First-principles data

amorphous In-Ga-Zn oxide (In:Ga:Zn = 1:1:2), Ga atom (bonded to 5 O; to 4 O without the defect; 2.57 Å from the defect) at interstitial H (charge -1; as a hydroxyl; nearest metals Zn at 2.4 Å, Ga at 2.6 Å, Ga at 2.7 Å, Zn at 3.0 Å and Ga at 3.0 Å)
functional: HSE06 on r²SCAN geometries
remark: such values missed their lab check; a learned potential made the glass; metals trap two of the electrons, and in HSE06 such forms are almost never as stable as charge +1
quadrupole coupling C_Q of ⁷¹Ga: 11.9 MHz

aqueous cleavage of the Si-F bond of Si(OSiH3)3-F (a cluster model of fluorinated SiO2) by H3PO4, associative pathway, 3 additional explicit waters, etchant concentration 1 mol/L
functional: ωB97M-V/C-PCM//B3LYP-D4
remark: this method missed its lab check
Gibbs energy of the reactant complex relative to the separated reactants (25 °C): 30.6 kJ/mol
Gibbs energy of the intermediate relative to the separated reactants (adduct, 25 °C): 54.6 kJ/mol
Gibbs energy of the second transition state relative to the separated reactants (Si-F breaks and H transfer, 25 °C): 78.6 kJ/mol
Gibbs energy of the product complex relative to the separated reactants (25 °C): 52.1 kJ/mol

gaseous Ir(allyl)(CO)⁻, doublet, anion of: (allyl)(carbonyl)iridium
functional: ωB97X-D3(BJ)
zero-point energy: 2.114 eV

amorphous multicomponent oxide with In, Ga and Zn cations in a mole ratio of 1:2:1, O atom (neighbours Ga at 1.84 Å (which has 5 O), Ga at 1.89 Å (5 O), In at 2.13 Å (6 O); 2.68 Å from the defect) at an O vacancy holding two H (charge 0; as two H on metals; the missing O was bonded to 1 Ga and 3 Zn; nearest metals Zn at 1.7 Å, Zn at 1.9 Å, Zn at 1.9 Å, Ga at 2.4 Å and In at 3.5 Å)
functional: HSE06 ΔSCF on r²SCAN geometries
remark: not checked against measurements; a learned potential made the glass; includes a lasting rearrangement of the glass
core-level O 1s binding-energy shift (relative to its element's mean in the defect-free film): -0.80 eV

underdense amorphous InGaZnO4 of density 5.53 g/cm³, O atom (neighbours Zn at 1.95 Å (which has 3 O), Zn at 1.95 Å (4 O), In at 2.08 Å (5 O); 3.38 Å from the defect) at an O vacancy (charge 0; the missing O was bonded to 1 In, 1 Ga and 2 Zn; nearest metals In at 1.9 Å, Zn at 2.0 Å, Zn at 2.2 Å, Ga at 2.3 Å and Zn at 3.6 Å)
functional: DFT-r2SCAN
remark: such values missed their lab check; a learned potential made the glass
quadrupole coupling C_Q of ¹⁷O: 4.06 MHz
field-gradient asymmetry η: 0.54

H–Si(100)(2×1) with one Si–H bond per dimer atom, Cl atom (in Cl3Zr; bonded to Zr; one of 3 alike) of the adsorbed product of the step Si-H* + ZrCl4 → Si-ZrCl3* + HCl, 0.85 nm⁻² coverage
functional: PBEsol ΔSCF on r²SCAN+rVV10 geometries
remark: its lab check passed, but had no case like this; the product may have lower forms
core-level Cl 2p3/2 binding energy (from the vacuum level of the adsorbate-free surface, calibrated to one measured line): 204.15 eV

electron-induced dipolar dissociation of gaseous RuFCl2 into F⁻ and RuCl2⁺
functional: ωB97M-V//ωB97X-D3(BJ)
remark: not checked against measurements
thermochemical threshold energy at 0 K: 9.69 eV

reaction between the adsorbates Al(N(CH3)2) and H that leaves one Al adatom and surface-bound HN(CH3)2 on Al3Sc(111) terminated by aluminum and scandium
functional: harmonic transition-state theory on RPBE//rev-vdW-DF2
remark: the saddle is only one stage's, and another may be higher; a lower path, on which other bonds change too, may exist; DFT didn't follow the whole path
log10 of the forward rate constant in s⁻¹ (200 °C, per site at unit coverages): -4.9
log10 of the forward rate constant in s⁻¹ (300 °C, per site at unit coverages): -1.8
log10 of the forward rate constant in s⁻¹ (400 °C, per site at unit coverages): 0.4
log10 of the backward rate constant in s⁻¹ (300 °C, per site at unit coverages): 3.0

rock-salt LaS in Fm-3m, r2SCAN structure
functional: r²SCAN + spin-orbit coupling
remark: without dispersion, so weakly bound layers or chains may lie too far apart
product ρλ of resistivity and mean free path (constant mean free path): 11.4 ×10⁻¹⁶ Ω m²

4H-silicon carbide, Mo_Si, 4H polytype, quasi-cubic Si site, charge q = 0, spin moment 2 μ_B, defect density 1 × 10²⁰ cm⁻³, orientational average
functional: r²SCAN + T-matrix and Boltzmann transport
remark: this method missed its lab check; leaves out scattering by the defect's spin or reorientation
reduction of the lattice thermal conductivity at 300 K: 60 %
added thermal resistivity at 300 K: 3.5 m K/kW

D019 Al3Y, (11-20)-oriented single crystal, current in the (11-20) plane at 90° to [0001], completely diffuse boundary scattering at the surfaces
functional: r²SCAN + a Boltzmann size-effect model
remark: not checked against measurements; its bulk resistivity comes from a calculation that missed its lab check
thin-film resistivity at 295 K (5 nm thick): 50.9 μΩ cm
thin-film resistivity at 295 K (10 nm thick): 36.8 μΩ cm
thin-film resistivity at 295 K (20 nm thick): 29.4 μΩ cm

amorphous SiO2 with 4.1 OH per nm², reaction O-[C6H15Si]* + Hf(NMe2)4 → O-Hf(NMe2)3* + [C6H15Si]NMe2 (Hf(NMe2)4 = tetrakis(dimethylamido)hafnium) at a full inhibitor layer of butyl(dimethylamino)dimethylsilane (bound by SiMe2(nBu)(NMe2) + H* → SiC6H15* + C2H7N; 2.1 per nm²), 1.45 nm² cell
functional: r²SCAN+rVV10
remark: not checked against measurements; one patch of a glass that a learned potential made; the slab has a lower form
reaction energy (from the separated reactants to the adsorbed products): 0.54 eV

Ag at the Σ11 (332)[1-10] STGB of Cu (fcc), occupying Cu lattice sites, 0.83 solutes per nm²
functional: DFT-r2SCAN
shortest Ag-Cu distance: 2.58 Å
Bader charge of the Ag solute: -0.12 e
expansion normal to the boundary, relative to the clean one: 0.03 Å

gas-phase reaction P(NiPr2)3 → P(NiPr2)2 + NiPr2
functional: r²SCAN-D4//PBE0-D3(BJ)
remark: not checked against measurements
bond dissociation enthalpy at 298 K: 203.3 kJ/mol

the gas-phase reaction Hf(MeCp)2(CH3)2 + Si(NH2)4 → Hf(NHSi(NH2)3)(MeCp)2(CH3) + CH4, second reactant: a molecular model of an amino group; surface modeled: silicon nitride
functional: PW6B95-D3(BJ)//ωB97X-D3(BJ)
remark: not checked against measurements
activation enthalpy at 298 K (from separated reactants, singlet path): 52.9 kJ/mol

elementary step *SiH3Cl → *SiH3 + *Cl on the Ni/Si-terminated (010) facet of NiSi in the cell setting with b < a < c
functional: RPBE//rev-vdW-DF2
activation barrier from the adsorbed reactant: 0.36 eV
energy of the transition state relative to the gas-phase reactant: 0.14 eV

gas-phase conversion of Al(CH3)2Cl to Al(NH2NH)(CH3)Cl via protonolysis by N2H4 with release of CH4
functional: CCSD(T)//ωB97X-D3(BJ)
reaction enthalpy at 298 K: -106.8 kJ/mol

aqueous cleavage of the Si-N bond of Si(NH2)3-N(SiH3)2 (a cluster model of silicon nitride) by NH2OH (by its O), associative pathway, 3 additional explicit waters, etchant concentration 1 mol/L
functional: ωB97M-V/SMD//B3LYP-D4
remark: this method missed its lab check
electronic energy of the reactant complex relative to the separated reactants: -37.6 kJ/mol
electronic energy of the first transition state relative to the separated reactants (Si-O forms): 13.5 kJ/mol
electronic energy of the first intermediate relative to the separated reactants (adduct): -63.8 kJ/mol
electronic energy of the second transition state relative to the separated reactants (H transfer): -21.2 kJ/mol
electronic energy of the second intermediate relative to the separated reactants (adduct): -31.0 kJ/mol
electronic energy of the third transition state relative to the separated reactants (Si-O forms): -0.4 kJ/mol

single gas-phase pair of neutral Ru and Rh atoms, lowest electronic state found, relative to the separated-atom limit
functional: scalar-relativistic Hartree-Fock
remark: not checked against measurements
interaction energy (0.3 Å apart): 11579.9 eV
interaction energy (0.35 Å apart): 7972.5 eV
interaction energy (0.4 Å apart): 5483.9 eV
interaction energy (0.45 Å apart): 3885.2 eV
interaction energy (0.5 Å apart): 2847.3 eV
interaction energy (0.6 Å apart): 1626.3 eV

Cr(CO)6 adsorbed on Ru(0001), with a quarter layer of O in hcp hollows (2×2), coverage 0.99 per nm², intact
functional: r²SCAN+rVV10
remark: at best metastable, as a reacted form is lower in r2SCAN+rVV10
net Bader charge on the adsorbate: -1.30 e
work function change on adsorption: -0.09 eV

gaseous RuCl2(OH), name: dichloro(hydroxo)ruthenium
functional: binary-encounter-Bethe (BEB) theory on Hartree-Fock orbitals with an ωB97M-V threshold
remark: not checked against measurements; Hartree-Fock's electronic state may differ from DFT's; a ground state's spin is unsure
peak total electron-impact ionization cross section: 11.9 Å²
electron energy at the peak of the ionization cross section: 80 eV

monoclinic Hf0.5Zr0.5O2, space group P21/c, with Sc on 12.5% and Nb on 12.5% of cation sites, zero external stress, random alloy modelled by one Hf12Zr12Sc4Nb4O64 SQS
functional: r²SCAN+rVV10
remark: not checked against measurements
energy relative to the polar Pca21 phase: -39.2 meV per formula unit

gas-phase dissociative electron attachment e⁻ + BeMe2 → BeMe⁻ + CH3
functional: r²SCAN-D4//ωB97X-D3(BJ)
remark: not checked against measurements
thermochemical threshold energy at 0 K: 3.27 eV

gaseous GaO, name: gallium monoxide
functional: ωB97X-D3(BJ)
zero-point energy: 0.044 eV
harmonic wavenumber: 714 cm-1

the gas-phase ion-pair formation e⁻ + ZnH(tBu) → Zn(tBu)⁺ + H⁻ + e⁻
functional: r²SCAN-D4//ωB97X-D3(BJ)
remark: not checked against measurements
thermochemical threshold energy at 0 K: 9.03 eV

oxo-transfer reaction PtCl2(CO) + N2O → PtOCl2(CO) + N2 in the gas phase
functional: CCSD(T)//ωB97X-D3(BJ)
remark: the same calculation in ωB97M-V missed its lab check on activation energies; a large T1 diagnostic; strong spin-orbit coupling is left out; its basis overbinds saddles with such heavy atoms, so the barrier is probably too low
transition-state enthalpy at 298 K (relative to the separated reactants, triplet path, step 1 of 2): 213.2 kJ/mol

gas-phase electron-impact dissociative ionization e + BBr3 → BBr2⁺ + Br + 2e
functional: PBE0-D3(BJ)//ωB97X-D3(BJ)
remark: not checked against measurements
thermochemical threshold energy at 0 K: 11.41 eV

t-ZrO2 (112) slab in vacuum (P42/nmc, 8 cation layers), hkl relative to a 3.6 Å × 3.6 Å × 5.2 Å cell, unpassivated
functional: LDA on r²SCAN+rVV10 geometries
remark: not checked against measurements; it may have no barrier to the lower form; only metastable
surface energy (mean of both faces): 1.80 J/m2
energy relative to the bulk monoclinic (P21/c) phase: 573.3 meV per cation
magnitude of the difference between its faces' vacuum levels: 0.02 eV

second saddle point on the path by which F⁻ cleaves the Ge–O bond of the GeO2 model compound Ge(OGeH3)(OH)2-OGeH3 in water, 3 further explicit waters, etchant at 1 mol/L, associative path; at this point: Ge-O breaks and 2 H transfers
functional: ωB97M-V/SMD//B3LYP-D4
Ge-O Wiberg bond order (bond to the leaving group): 0.37
intrinsic atomic orbital charge on the central Ge: 1.72 e
intrinsic atomic orbital charge on the leaving O: -0.82 e

reaction MoOCl4(g) + Si2H6(g) → MoO(SiH3)Cl3(g) + SiH3Cl(g)
functional: PBE0-D3(BJ) on a saddle from the learned potential OrbMol-v2
remark: not checked against measurements; DFT didn't confirm this saddle
transition-state electronic energy relative to the separated reactants (singlet path): 143.8 kJ/mol

atomic Si adsorbed on Ir(211)
functional: rev-vdW-DF2
net Bader charge on the adsorbate: 0.81 e
work function change on adsorption (one adsorbate per 1.09 nm²): -0.05 eV
highest harmonic wavenumber of the adsorbate: 293 cm-1

gaseous AlMe(Me-amd), name: (N,N'-dimethylacetamidinato)(methyl)aluminium
functional: ωB97X-D3(BJ)
Al-C distance (center to ligand): 1.971 Å
Al-N distance (center to ligand): 1.948 Å
smallest C-Al-N angle: 114 degrees
largest C-Al-N angle: 115 degrees
N-Al-N angle: 68 degrees